Computed values

* Ti substituting for Si at the Σ9 (221)[1-10] symmetric tilt grain boundary in fluorite CoSi2, one solute atom per 1.27 nm²: RPBE (remark: not checked against measurements; the solute relaxes over 1 Å off that site) ΔE_seg for the lowest-energy segregation site, bulk CoSi2 substitutional reference (negative = attractive) -1.22 eV
* Mn substituting for Co at the coincidence interface of Si-terminated CoSi2(111) with N-terminated wurtzite AlN(000-1), substituting for Co 1.1 Å from the interface plane, one solute atom per 1.10 nm², matched at 9:13 surface cells, rotated by 13.9°, AlN strained by 0.7% and 0.7%: r2SCAN (remark: not checked against measurements; an idealized interface, with no sites tried inside the AlN) bulk-to-segregation-site energy difference for the solute, substitutional in bulk CoSi2 as reference (negative = exothermic segregation) -0.95 eV